Q: What does DD-PBE0 on HSE06 geometries give for N replacing O paired with F replacing O (N_O–F_O) in monoclinic ZrO2 in P2_1/c, no. 14 (charge -1, spin 1/2, on the O site with 4 Zr at a mean 2.21 Å and the O site with 3 Zr at a mean 2.09 Å, about C1 symmetry, nucleus: Zr with 7 O at 2.05 to 2.30 Å, 3.3 Å from the atom with the most spin) (remark: not checked against measurements)?
A: The C_Q(⁹¹Zr) is -21.1 MHz.

Q: What does r²SCAN on HSE06 geometries give for a missing O atom paired with W replacing Hf (v_O–W_Hf) in HfZrO4 in Pc, no. 7 (polar orthorhombic phase, Hf and Zr in alternate (001) planes, charge +1, spin 1/2, on the O site with 2 Hf and 2 Zr at a mean 2.19 Å, about C1 symmetry, nucleus: Zr with 7 O at 2.02 to 2.27 Å, 3.44 Å from the atom with the most spin) (remark: not checked against measurements; the sign means little, as η is near 1)?
A: The C_Q(⁹¹Zr) is -20.0 MHz.

Q: What does hybrid DFT (HSE06) give for Zr replacing Al paired with Si replacing Al (Zr_Al–Si_Al) in wurtzite AlN in P6_3mc, no. 186 (charge +1, spin 1/2, about C1 symmetry, nucleus: Zr with 5 N at 2.03 to 2.73 Å, part of the defect and with the most spin) (remark: not checked against measurements)?
A: The C_Q(⁹¹Zr) is -21.0 MHz and the asymmetry parameter η is 0.69.

Task: estimate the hybrid DFT (HSE06) result for Zr replacing La paired with F replacing O (Zr_La–F_O) in hexagonal La2O3 (charge -1, spin 1/2, on the O site with 6 La at a mean 2.73 Å, about C1 symmetry, nucleus: Zr with 5 O at 2.05 to 2.20 Å, part of the defect, 4.22 Å from the atom with the most spin) (remark: the cell is far too small for this state).
Answer: C_Q(⁹¹Zr) -71.1 MHz, asymmetry parameter η 0.28, N↑ − N↓ in the atom's Voronoi cell 0.001 electrons, p contribution to the site's PAW-sphere spin magnetisation 0.001 electrons and atomic d spin population ρ_d (PAW sphere) -0.002 electrons

Q: What does hybrid DFT (HSE06) give for N on O's site next to P on Si's site in ZrSiO4 in I41/amd (charge +1, spin 1/2, about Cs symmetry, nucleus: Zr with 7 O at 2.09 to 2.30 Å and 1 N at 2.26 Å, 2.26 Å from the atom with the most spin)?
A: The C_Q(⁹¹Zr) is -18.1 MHz, the asymmetry parameter η is 0.17, the N↑ − N↓ in the atom's Voronoi cell is -0.006 electrons, the local s-channel spin population (PAW-sphere projection) is -0.002 electrons, the p contribution to the site's PAW-sphere spin magnetisation is -0.001 electrons and the atomic d spin population ρ_d (PAW sphere) is -0.006 electrons.

Task: estimate the hybrid DFT (HSE06) result for Zr replacing Al paired with Zn replacing Al (Zr_Al–Zn_Al) in sapphire (Al2O3) (charge +1, spin 1/2, about C1 symmetry, nucleus: Zr with 6 O at 1.96 to 2.19 Å, part of the defect, 4.28 Å from the atom with the most spin).
Answer: C_Q(⁹¹Zr) -32.8 MHz, asymmetry parameter η 0.36, N↑ − N↓ in the atom's Voronoi cell -0.001 electrons and atomic d spin population ρ_d (PAW sphere) -0.001 electrons

Q: What does hybrid DFT (HSE06) give for S on O's site next to Zr on Si's site in α-quartz SiO2 in P3221 (charge +3, spin 1/2, about C1 symmetry, nucleus: Zr with 6 O at 1.88 to 2.63 Å, part of the defect, 3.82 Å from the atom with the most spin)?
A: The C_Q(⁹¹Zr) is -56.6 MHz, the asymmetry parameter η is 0.85, the N↑ − N↓ in the atom's Voronoi cell is 0.002 electrons and the atomic d spin population ρ_d (PAW sphere) is 0.002 electrons.